{"compound": "PtAu intermetallic", "space_group": "Cmmm", "system": "(100) facet, thickness t = 9.7 Å", "method": "WC", "calculated band gap [eV]": 0.00, "experiment": "bulk Au0.5Pt0.5 (alloy): band gap 0 eV (metallic, no gap)"}
{"compound": "scandium indium chromium oxide (ScIn2CrO6)", "space_group": "R3", "method": "AK13", "mean electron effective mass [electron masses]": 1.33}
{"compound": "BaSrPt intermetallic", "space_group": "F-43m", "method": "PBEsol", "volume [Å³ per atom]": 34.3}
{"compound": "Ti6CSb2 (101) surface", "space_group": "Fm-3m", "system": "thickness t = 4.8 Å", "method": "BEEF-vdW", "work function [eV]": 4.20}